Calculated properties

Hg4In3Ga5S16 in I-4 was studied in r²SCAN, where its density equals 4.89 g/cm^3, its formation energy ΔE_cp relative to the most competing phases equals 16 meV per atom and its cohesive energy equals 3.17 eV/atom.